DFT results

compound	symmetry	system	theory	remark	result
AlFe3Y2	P63/mmc, No. 194	-	r2SCAN meta-GGA	-	mean density of states in a window of roughly ±0.4 eV centred on EF 1.051 states/eV per atom; spin polarization around the Fermi energy -46.18 %; largest on-site spin moment 2.643 μ_B
Ba2LaTaO6	R-3	Ce substituting for Ba, 12.5% Ce	HSE06 hybrid DFT	doubtful	net μ_spin per cell 2 μ_B
MgPd4Si3Sr2	P-4m2, No. 115	-	r2SCAN meta-GGA	-	a 4.322 Å; length of lattice vector c 10.25 Å
GaHf5	Cmmm, No. 65	(010) slab, 13.1 Å thick film	DFT-LDA	-	E_vac − EF 4.37 eV
Ga3Mg4Pt2	-	(100)-oriented slab, ~14 Å thick, indexed on the ordered crystal's axes, outermost Mg replaced by Al	DFT (PBEsol)	-	mean density of states in a window of roughly ±0.2 eV centred on EF 0.351 states/eV per atom
MnRh5	P4/mmm, No. 123	neutral rhodium vacancy (VRh) (site 2 of 3), 48 atoms/cell	DFT (PBEsol)	-	mean density of states in a window of roughly ±0.4 eV centred on EF 1.167 states/eV per atom; net μ_spin per cell 0.026 μ_B; largest on-site spin moment 2.664 μ_B
ScNbC2	P63/mmc	(11-20) surface, 6.4 Å film	r²SCAN+rVV10	-	mean density of states in a window of roughly ±0.2 eV centred on EF 0.281 states/eV per atom
Hf3Se2	I4/mmm, No. 139	nanosheet, 3-layer slab	optB88-vdW	-	cleavage energy Ecl 0.52 J/m2